First-principles data

- the aqueous cleavage of the Si-Si bond of SiH(SiH3)2-SiH3 (a cluster model of silicon) by HF2⁻, 1 further explicit water, etchant at 1 mol/L, associative path: ωB97M-V/SMD//B3LYP-D4 (remark: this method missed its lab check; no saddle was found, so a constrained structure stands in for it; with so few waters the separated reactants lie too high, so the etchant seems too reactive) ΔEel(TS2, Si–Si cleavage) vs. separated reactants 68.5 kJ mol⁻¹